First-principles data

Within DFT (r2SCAN), the (10-11) surface of Hf5GaSn3 (space group P63/mcm) is found to have a surface energy σ of 1.77 J/m2. PdNb2O6 (space group C2/c) was studied in r²SCAN+U+rVV10, where its magnetic moment equals 0.00 μ_B/atom. The (110) face of As$_{4}$Mo$_{5}$ (space group I4/m, No. 87) was studied in the study of adsorption in HSE06+D4 (starting from r²SCAN's structures), where its energy of adsorption of hydrogen from D4-corrected HSE06 equals -0.19 eV. Within HSE06 with spin-orbit coupling where it matters, averaged at 300 K, over all directions, Ag2ZnGeTe3Se (space group Cm) is found to have an average effective mass of holes with the HSE06 hybrid functional of 0.32 m_0.